Simulation summary

Mg8LaAg4 (I4/mmm) / PBEsol+D3(BJ) / density of states within about 0.4 eV of the Fermi level 0.525 states/eV per atom
1T-tantalum(IV) sulfide / LDA / density of states within about 0.4 eV of the Fermi level 0.464 states/eV per atom
hexagonal In3Y10Te3 (P-62m), S_{Te}, 1 of 6 replaced / r²SCAN / density of states within about 0.4 eV of the Fermi level 0.678 states/eV per atom
CaAuF4 (I4/mcm), neutral F vacancy, 24-atom cell / r²SCAN+D3(BJ)-ATM+SOC (remark: doubtful: the average over energy may be far from the value at the Fermi level itself, and can even change the other way) / density of states within about 0.4 eV of the Fermi level 0.345 states/eV per atom
trigonal Bi2CuY6 (P31m), Sn_{Bi}, 1 of 6 replaced / PBEsol (remark: doubtful: two programs disagree under PBEsol) / density of states within about 0.4 eV of the Fermi level 1.207 states/eV per atom / net spin moment of the cell 8.062 μB
tetragonal Al6Au2Ba2Si3 (I4mm), neutral Vac_{Al} (4-fold site), 26 atoms/cell / r²SCAN / density of states within about 0.4 eV of the Fermi level 0.255 states/eV per atom
trigonal CuLi2As (P-3m1) / GAM / density of states within about 0.4 eV of the Fermi level 0.074 states/eV per atom
orthorhombic Sc2SbSe (Pnma) / r²SCAN / density of states within about 0.4 eV of the Fermi level 0.496 states/eV per atom
delta′-dititanium nitride, Bi_{Ti}, 1 of 20 replaced / PBEsol / density of states within about 0.4 eV of the Fermi level 0.591 states/eV per atom
Au2AgSn (P4/mmm) / BLYP / density of states within about 0.4 eV of the Fermi level 0.301 states/eV per atom
tetragonal Ga3Co4Cr (P4/mmm), Sn_{Ga} (14-fold site), 16.7% Sn substitution / r²SCAN (remark: doubtful: the cells may be in different spin or electronic states, so their differences needn't come from the stated change) / density of states within about 0.4 eV of the Fermi level 0.525 states/eV per atom / spin polarisation near the Fermi level 35.83 % / net spin moment of the cell 9.526 μB / largest spin moment on one atom 1.873 μB
tetragonal FeWNb14 (P4/mmm) / PBEsol / density of states within about 0.4 eV of the Fermi level 1.136 states/eV per atom
tetragonal Cu4AgLi3Ba4As8 (I-42m) / r²SCAN+SOC / density of states within about 0.4 eV of the Fermi level 0.377 states/eV per atom
MgZr3N (Pmmm) / LDA / density of states within about 0.4 eV of the Fermi level 0.649 states/eV per atom
monoclinic Ni2Co2GeSi3 (Pm) / PBEsol / density of states within about 0.4 eV of the Fermi level 0.361 states/eV per atom
CaMg2Cu4 (I4/mmm), neutral Ca-on-Mg antisite, 28-atom cell / rVV10 / density of states within about 0.4 eV of the Fermi level 0.388 states/eV per atom
trigonal In2RuY6 (P31m), Ge_{In}, 1 of 6 replaced / PBEsol / density of states within about 0.4 eV of the Fermi level 1.067 states/eV per atom
TiMnIr2Co2Al2 (P-4m2) / PBEsol / density of states within about 0.4 eV of the Fermi level 0.302 states/eV per atom / spin polarisation near the Fermi level 59.79 % / largest spin moment on one atom 3.106 μB
Nb2Cr3Al (R-3m), In substituting for Al, 1 in 4 / PBEsol / density of states within about 0.4 eV of the Fermi level 0.665 states/eV per atom
hexagonal zirconium monotelluride (ZrTe) (P-6m2), Cl_{Te}, 1 of 18 replaced / LDA / density of states within about 0.4 eV of the Fermi level 0.397 states/eV per atom
triclinic Sn3Ti2SSe9 (P1) / HSE06+D3(BJ) (remark: doubtful: the average over energy may be far from the value at the Fermi level itself, and can even change the other way) / density of states within about 0.4 eV of the Fermi level 0.085 states/eV per atom
cubic Ir3Ru (Pm-3m), neutral Vac_{Ru}, 32 atoms/cell / PBEsol / density of states within about 0.4 eV of the Fermi level 0.877 states/eV per atom
monoclinic TaZr2TiSe8 (C2/m) / GFN1-xTB (tight binding) (remark: doubtful: it relaxed to a cell whose proportions differ from the given one's by over 8%) / density of states within about 0.4 eV of the Fermi level 1.108 states/eV per atom
tetragonal CuPdNi2Mn2 (I4/mmm) / r²SCAN / density of states within about 0.4 eV of the Fermi level 0.399 states/eV per atom / spin polarisation near the Fermi level -27.46 % / largest spin moment on one atom 3.875 μB / energy of mixing from Mn2Pd3Cu and Mn2Ni3Cu in the P4/mmm structure 36.01 meV/atom